Calculated properties

amorphous SiO2 with 4.1 OH per 100 Å² of surface, reaction OctPO3H2 → C8H18O3P* + H* (by O-H scission, opening one of the surface's Si-O bonds; OctPO3H2 = octylphosphonic acid), at a gas pressure of 10 Pa, in a 2.90 nm² simulation cell
functional: transition-state theory on r²SCAN+rVV10
remark: this method missed its lab check on sticking probabilities; a lower path may exist; one patch of a glass that a learned potential made; the slab has a lower form
Arrhenius parameter E_a for the rate constant from the adsorbed state at 250 °C: 0.58 eV
log10 of the frequency factor for reaction of the adsorbed molecule in s⁻¹ at 250 °C: 12.0
log10 of the surface reaction rate constant relative to the adsorbed state, k in s⁻¹, T = 250 °C: 6.4
log10 k_r (reverse reaction, k_r in s⁻¹) at 250 °C: 5.4
log10 of the forward rate per site in s⁻¹ at 250 °C, ignoring the reverse reaction: 4.2